First-principles data

crystal	case	method	remark	segregation energy from an interstitial site in bulk RuAl (negative if bound) (most stable site) [eV]
N dopant in an interstitial position at the Σ5 [001](310) symmetric tilt grain boundary in RuAl of CsCl type	1 solute atom per 0.84 nm²	r²SCAN	not checked against measurements	-0.66